Computed values

barium orthovanadate (Ba3V2O8) in R-3m, hydrogen-for-oxygen substitution (H_O) (5-fold site), 1 out of 16 / r2SCAN+D3(BJ) / net spin moment of the cell 1 μB / largest spin moment on one atom 0.663 μB
KTeOF3 in P2_1, antimony-for-tellurium substitution (SbTe), 1 out of 4 / rev-vdW-DF2 / net spin moment of the cell 1.002 μB / largest spin moment on one atom 0.269 μB
La2NiPtO6 in C2/m, Bi substituting for Ni, 1 in 4 / DFT (PBEsol) (remark: not the ground state) / net spin moment of the cell 5 μB / largest spin moment on one atom 1.380 μB
WMo3Se8 in P-6m2, phosphorus-for-selenium substitution (PSe) (site 3 of 4), 12.5% P-doped / r2SCAN+D3(BJ)-ATM (remark: doubtful) / net spin moment of the cell 0.209 μB / largest spin moment on one atom 0.069 μB
FrNa2SbS4 in I-42m, tin-for-antimony substitution (SnSb), 1 out of 4 / r2SCAN+rVV10 / net spin moment of the cell 1 μB / largest spin moment on one atom 0.168 μB
LiF2H in R-3m, neutral F vacancy, 32-atom cell / r2SCAN meta-GGA / net spin moment of the cell 1 μB / largest spin moment on one atom 0.322 μB
Hg3ZnTe4 in R3m, vanadium-for-zinc substitution, 1 out of 4 / HLE16 (remark: doubtful: the moment doesn't fit the electron count, so bands are partly filled on this k-mesh) / net spin moment of the cell 2.868 μB / largest spin moment on one atom 3.100 μB
kesterite-type copper zinc germanium sulfide, cadmium-for-germanium substitution (CdGe), 1 out of 4 / HSE06 hybrid DFT (remark: doubtful) / net spin moment of the cell 0.250 μB / largest spin moment on one atom 0.063 μB